Compound & Space group & System & Functional & Remark & Result \\
\hline
MnV4Co2Pd & I4/mmm & - & r2SCAN & doubtful & frequency of the lowest Γ-point optical mode (negative values denote imaginary frequencies) 18.56 cm⁻¹ \\
Ca$_{2}$ScBiO$_{6}$ & Fm$\bar{3}$m, #225 & - & MACE-MPA-0 (machine-learned potential) & - & frequency of the lowest Γ-point optical mode (negative values denote imaginary frequencies) -232.9 cm⁻¹ \\
Na$_{2}$ScTiSe$_{4}$ & P2/m, #10 & - & SevenNet-0 (machine-learned potential) & - & frequency of the lowest Γ-point optical mode (negative values denote imaginary frequencies) 51.51 cm⁻¹ \\
Rb$_{2}$SrCdBi$_{2}$ & P$\bar{4}$m2, #115 & - & PET-OMAD-S (machine-learned potential) & - & frequency of the lowest Γ-point optical mode (negative values denote imaginary frequencies) 42.89 cm⁻¹ \\
PdCo6 & C2/m & - & EAM (force field) & - & frequency of the lowest Γ-point optical mode (negative values denote imaginary frequencies) 96.65 cm⁻¹ \\
CdHgZn$_{3}$Se$_{5}$ & R3m, #160 & - & MACE-MPA-0 (machine-learned potential) & - & frequency of the lowest Γ-point optical mode (negative values denote imaginary frequencies) 20.24 cm⁻¹ \\
Ti$_{4}$SnSiN$_{2}$ & P$\bar{6}$m2, #187 & - & PBEsol & - & frequency of the lowest Γ-point optical mode (negative values denote imaginary frequencies) 86.10 cm⁻¹ \\
LuAgS$_{2}$ & I4$_{1}$md, #109 & - & r2SCAN & - & frequency of the lowest Γ-point optical mode (negative values denote imaginary frequencies) 14.71 cm⁻¹ \\
ordered Sc$_{0.5}$Ga$_{0.5}$N & R$\bar{3}$m, #166 & in the unit cell of InGaN$_{2}$ & SevenNet-0 (machine-learned potential) & - & frequency of the lowest Γ-point optical mode (negative values denote imaginary frequencies) -101.2 cm⁻¹ \\
Cd$_{4}$HgZnTe$_{6}$ & P3m1, #156 & - & PBEsol & - & frequency of the lowest Γ-point optical mode (negative values denote imaginary frequencies) 17.20 cm⁻¹ \\
Cs$_{3}$ReO$_{4}$ & Imm2, #44 & - & MACE-MPA-0+D3(BJ) (machine-learned potential) & - & frequency of the lowest Γ-point optical mode (negative values denote imaginary frequencies) 15.35 cm⁻¹ \\
C$_{2}$N$_{2}$O$_{6}$S$_{2}$ & C2/c, #15 & under 6 GPa pressure & rVV10 & - & frequency of the lowest Γ-point optical mode (negative values denote imaginary frequencies) 80.63 cm⁻¹ \\
Sr$_{2}$SnSb$_{2}$ & Cmc2$_{1}$, #36 & - & MACE-MPA-0 (machine-learned potential) & - & frequency of the lowest Γ-point optical mode (negative values denote imaginary frequencies) 38.81 cm⁻¹ \\
Ag6Pd & R-3 & - & HSE06 & - & frequency of the lowest Γ-point optical mode (negative values denote imaginary frequencies) 87.28 cm⁻¹ \\
CoPd$_{2}$Zn & P4mm, #99 & - & MACE-MPA-0 (machine-learned potential) & - & frequency of the lowest Γ-point optical mode (negative values denote imaginary frequencies) 99.77 cm⁻¹ \\
B$_{4}$NP$_{2}$As & P3m1, #156 & - & PBEsol & - & frequency of the lowest Γ-point optical mode (negative values denote imaginary frequencies) 98.93 cm⁻¹ \\
KBa$_{2}$O$_{6}$Br & R$\bar{3}$, #148 & - & GAM & - & frequency of the lowest Γ-point optical mode (negative values denote imaginary frequencies) 45.41 cm⁻¹; R at 589 nm 13.16 %; refractive index n (λ = 589 nm) 2.137; absorption index k at 589 nm 0.044; refractive index n (λ = 193 nm) 2.462; absorption index k at 193 nm 0.547 \\
Hf$_{5}$MoCu$_{2}$ & I4/mmm, #139 & - & MACE-MPA-0 (machine-learned potential) & - & frequency of the lowest Γ-point optical mode (negative values denote imaginary frequencies) 32.45 cm⁻¹ \\
CS$_{2}$ & P4$_{2}$/mnm, #136 & under 6 GPa pressure & HSE06+D3 & - & frequency of the lowest Γ-point optical mode (negative values denote imaginary frequencies) 91.30 cm⁻¹ \\
MgYNi$_{2}$ & P6$_{3}$/mmc, #194 & - & MACE-MPA-0 (machine-learned potential) & - & frequency of the lowest Γ-point optical mode (negative values denote imaginary frequencies) 82.87 cm⁻¹ \\
monoclinic BeHgZn8Se6Te4 & C2 & - & PET-OMat-S (machine-learned potential) & - & frequency of the lowest Γ-point optical mode (negative values denote imaginary frequencies) 28.81 cm⁻¹ \\
LiLuRhSb & F$\bar{4}$3m, #216 & - & SevenNet-0 (machine-learned potential) & - & frequency of the lowest Γ-point optical mode (negative values denote imaginary frequencies) 101.0 cm⁻¹ \\
monoclinic Ca2 La1 O6 Ru1 & C2/m & - & SevenNet-0 (machine-learned potential) & - & frequency of the lowest Γ-point optical mode (negative values denote imaginary frequencies) 76.47 cm⁻¹ \\
Cu$_{6}$BiSn & P$\bar{6}$m2, #187 & - & HSE06 & - & frequency of the lowest Γ-point optical mode (negative values denote imaginary frequencies) 66.25 cm⁻¹ \\
Sc$_{4}$AlSiNO$_{8}$ & P2$_{1}$/c, #14 & - & PBEsol & - & frequency of the lowest Γ-point optical mode (negative values denote imaginary frequencies) 77.63 cm⁻¹; average ε$_{∞}$ 4.361; n$_{∞}$ (orientational average) 2.088 \\
C$_{14}$F$_{8}$S$_{2}$ & P2$_{1}$/c, #14 & - & rVV10 & - & frequency of the lowest Γ-point optical mode (negative values denote imaginary frequencies) 28.70 cm⁻¹ \\
Zn$_{2}$GeSiAs$_{4}$ & P1, #1 & - & PET-OMat-S (machine-learned potential) & - & frequency of the lowest Γ-point optical mode (negative values denote imaginary frequencies) 45.87 cm⁻¹ \\
Lu2RhCuGe4 & Amm2 & - & SevenNet-0 (machine-learned potential) & - & frequency of the lowest Γ-point optical mode (negative values denote imaginary frequencies) -55.92 cm⁻¹ \\
LiPtSn & F$\bar{4}$3m, #216 & - & HSE06 & - & frequency of the lowest Γ-point optical mode (negative values denote imaginary frequencies) 154.0 cm⁻¹ \\
CsRhS$_{2}$ & R3m, #160 & - & PBEsol & - & frequency of the lowest Γ-point optical mode (negative values denote imaginary frequencies) 72.39 cm⁻¹ \\
In$_{3}$Al$_{4}$As$_{4}$Bi$_{3}$ & R3m, #160 & - & SevenNet-0 (machine-learned potential) & - & frequency of the lowest Γ-point optical mode (negative values denote imaginary frequencies) 16.70 cm⁻¹ \\
Na3VTe4 & R3m & - & MACE-MPA-0+D3(BJ) (machine-learned potential) & - & frequency of the lowest Γ-point optical mode (negative values denote imaginary frequencies) 46.66 cm⁻¹ \\